Calculated properties

PBEsol+D3 predicts that NaSr2InI5Br (P1) (remark: doubtful: it includes the strain energy of another functional's geometry) has an energy of mixing from NaSr2InBr6 and NaSr2InI6 in the R3 structure of 0.125 meV/atom.
HISS gives NaSr2InI4Br2 (P1) (remark: doubtful: it includes the strain energy of another functional's geometry) an energy of mixing from NaSr2InBr6 and NaSr2InI6 in the R3 structure of 6.889 meV/atom.